According to CHGNet 0.3.0 (machine-learned potential), YGe3 (space group Cmcm) (+2% uniaxial strain along [010]) (remark: without LO-TO splitting) has a highest phonon wavenumber at q = 0 (without LO–TO splitting) of 188 cm^-1.
According to HSE06+D3, stibnite S3Sb2 (space group Pnma) (uniaxially strained by +2% along [001], zero transverse strain) (remark: without LO-TO splitting) has a highest phonon wavenumber at q = 0 (without LO–TO splitting) of 363 cm^-1.